Computed values

Within r2SCAN, Sc3Se3S in Cm, No. 8 is found to have a volume of 22.1 Å³/atom.
double perovskite Sr2TmRuO6 was studied in r2SCAN (remark: 4f levels left out), where its calculated band gap equals 1.05 eV.
Lu2ZrO5 in Cmcm was studied in r2SCAN, where its lattice thermal conductivity in its best direction at 300 K by the Boltzmann equation in r2SCAN equals 13.90 W/(m K).
Within phonons alone in r2SCAN, at 300 K, ThSbTe in P4/nmm is found to have a mean free path of electrons at 300 K in r2SCAN of 7.5 nm.
In the lab, BeF2 (amorphous) shows a bulk modulus of 19 GPa (adiabatic). Within r2SCAN+U, alpha-quartz BeF2 in P3121 is found to have a bulk modulus of 24 GPa.
Within PBEsol, YScZn in P4/nmm, No. 129 is found to have a bulk modulus of 61 GPa.
A (20-1)-oriented surface of Ag2In2SeS3 in C2, No. 5 was studied in r2SCAN, where its surface energy equals 0.40 J/m2.
Within r2SCAN+rVV10, ordered GaSb0.25P0.75 in Amm2, No. 38 is found to have a volume of 22.1 Å³/atom.
Within r2SCAN, Mg2NiNb2O8 in C2/c, No. 15 is found to have a volume of 10.9 Å³/atom.
A (110)-oriented surface of Li2Cu3 in I4/mmm, No. 139 was studied in r2SCAN, where its surface energy equals 1.01 J/m2.
Within r2SCAN, a (100)-oriented surface of Sr2Nb2O7 in P-1, No. 2 is found to have an ionization potential of 6.39 eV.
Within r2SCAN, the (20-21) surface of MgFe6Ge6 in P6/mmm is found to have a surface energy of 1.37 J/m2.